Crystal & Case & Theory & q_Bader(O) averaged over 2 atoms 3.2 Å from the defect center [e] & Bader partial charge q on one oxygen atom lying 3.4 Å from the defect center [e] & Bader partial charge q on one oxygen atom lying 3.5 Å from the defect center [e] & Bader partial charge q on one hafnium atom lying 3.6 Å from the defect center [e] & Bader partial charge q on one oxygen atom lying 3.8 Å from the defect center [e] & Bader partial charge q on one oxygen atom lying 3.9 Å from the defect center [e] \\
\hline
monoclinic HfO2 & defect pair of substitutional Nb on the Hf site and substitutional Ca on the Hf site (NbHf–CaHf), q = -1 & DFT (r2SCAN) & -1.34 & -1.33 & -1.34 & 2.62 & -1.33 & -1.35 \\